Calculated properties

| Compound | Symmetry | System | Theory | Remark | Result |
|---|---|---|---|---|---|
| GeSi₂O₆ | C2, #5 | +1.5% (100) biaxial strain, out-of-plane dimension fixed | DFT (PBE) | doubtful | directionally averaged hole effective mass (harmonic mean) 3.691 m_0 |
| Ba3TaTi2O9 | P4/mmm | +3% uniaxial strain along [110], other dimensions held | DFT (PBE) | doubtful | electronic density of states near the Fermi level (within about 0.4 eV) 0.204 states/eV per atom |